Calculated properties

compound & symmetry & case & method & remark & ionization potential (IP) [eV] \\
\hline
ThPo$_2$Br$_2$ (001) surface & #12 & d$_{slab}$ = 6.7 Å & DFT-r2SCAN & - & 5.4 \\
GaAlNAs & P2221 & (110) surface, 7.1 Å film & r2SCAN+rVV10 & - & 5.1 \\
Rb$_2$MgHF$_3$ & - & (100) surface slab, t$_{film}$ ≈ 10 Å, surface ∥ parent {100}_tet, K replacing the outermost Rb & HSEsol & - & 5.6 \\
Ba$_2$Ca$_2$SbBiS (100) surface & #107 & d$_{slab}$ = 5.2 Å & DFT-HSE06 & - & 3.3 \\
BaVF$_6$ (11$\bar{2}$0) surface & #166 & d$_{slab}$ = 7.4 Å & DFT-r2SCAN & - & 6.5 \\
Ba$_4$SSe$_3$ (11$\bar{2}$0) surface & #166 & d$_{slab}$ = 4.6 Å & SOGGA & - & 4.2 \\
O3-sodium cobalt oxide (11$\bar{2}$0) surface & - & d$_{slab}$ = 5.8 Å & DFT-r2SCAN & doubtful: the run may have ended in a false, metastable or unconverged electronic or spin state & 4.6 \\
Ge5S2Se2Te & R3m & (11-20) surface, 5.9 Å film & DFT-r2SCAN & - & 5.3 \\
Ag$_2$HgGeSeTe$_3$ (010) surface & #8 & d$_{slab}$ = 8.9 Å & DFT-HSE06 & - & 5.8 \\
Mg$_2$Zn$_3$S$_5$ (100) surface & #119 & d$_{slab}$ = 7.7 Å & DFT-r2SCAN & - & 6.5 \\
Cu2GeSSe2 & Cmc21 & (100) surface, 17.3 Å film & DFT-HSE06 & - & 5.5 \\
Cd6SSe5 & Cmmm & (100) surface, 8.4 Å film & DFT-HSE06 & - & 5.4 \\
Zr3S2Se4 & C2/m & sheet, 1 layer & r2SCAN+D3(BJ) & - & 6.1 \\
CsAgS$_3$ (110) surface & #15 & d$_{slab}$ = 10.3 Å & DFT-HSE06 & doubtful: a label or description may not fit the structure that was computed & 5.4 \\
WN2 & P6422 & (10-11) surface, 7.9 Å film & DFT-r2SCAN & - & 5.7 \\
CaZnOS (calcium zinc oxysulfide) & #186 & (11$\bar{2}$0)-oriented surface, d$_{slab}$ = 5.6 Å & DFT-PBEsol & - & 5.2 \\